{"formula": "Cd5HgO6", "sg": "C2/m", "case": "(010) surface, 10.0 Å thick", "xc": "DFT-r2SCAN", "N(E) within ~0.2 eV of EF [states/eV per atom]": 0.186}
{"formula": "Ni2AgSn", "sg": "Ama2", "case": "(100) surface, 8.8 Å thick", "xc": "DFT-r2SCAN", "N(E) within ~0.2 eV of EF [states/eV per atom]": 0.702}